{"compound": "Sn₂YO₃Cl", "space_group": "P4/nmm", "method": "r²SCAN+rVV10 (on a learned potential's structures, which DFT didn't relax again where its forces were small, with any size correction from that potential's own relaxations)", "migration barrier for O by vacancies along the easiest path [eV]": 0.34}
{"compound": "ilmenite-type nickel titanium trioxide", "system": "ion: O, by: vacancy, directions: 1", "method": "r²SCAN+U (on a learned potential's structures, which DFT didn't relax again where its forces were small, with any size correction from that potential's own relaxations)", "migration barrier for O by vacancies along the easiest path [eV]": 1.00}
{"compound": "Zr₂O₃Se", "space_group": "P4/nmm", "system": "ion: O, by: vacancy, directions: 1", "method": "r²SCAN+rVV10 (on a learned potential's structures, which DFT didn't relax again where its forces were small, with any size correction from that potential's own relaxations)", "migration barrier for O by vacancies along the easiest path [eV]": 0.28}
{"compound": "α-Bi₂O₅Se", "space_group": "Aem2", "method": "r²SCAN+rVV10 (on a learned potential's structures, which DFT didn't relax again where its forces were small, with any size correction from that potential's own relaxations)", "migration barrier for O by vacancies along the easiest path [eV]": 0.46}
{"compound": "Ac2Mg2O5", "space_group": "Ima2", "system": "ion: O, by: vacancy, directions: 1", "method": "r²SCAN+U (on a learned potential's structures, which DFT didn't relax again where its forces were small, with any size correction from that potential's own relaxations)", "remark": "here with no correction for the supercell's size", "migration barrier for O by vacancies along the easiest path [eV]": 0.79}
{"compound": "BiTeO₃I", "space_group": "Pnma", "system": "ion: O, by: vacancy, directions: 1", "method": "r²SCAN+D4 (on a learned potential's structures, which DFT didn't relax again where its forces were small, with any size correction from that potential's own relaxations)", "remark": "here with no correction for the supercell's size", "migration barrier for O by vacancies along the easiest path [eV]": 0.77}
{"compound": "HfTi2O6", "space_group": "I41/amd", "system": "ion: O, by: vacancy, directions: 1", "method": "r²SCAN+rVV10 (on a learned potential's structures, which DFT didn't relax again where its forces were small, with any size correction from that potential's own relaxations)", "migration barrier for O by vacancies along the easiest path [eV]": 0.40}
{"compound": "WIn₆O₁₂", "space_group": "R3̄", "system": "ion: O, by: vacancy, directions: 1", "method": "r²SCAN (on a learned potential's structures, which DFT didn't relax again where its forces were small, with any size correction from that potential's own relaxations)", "remark": "here with no correction for the supercell's size", "migration barrier for O by vacancies along the easiest path [eV]": 0.99}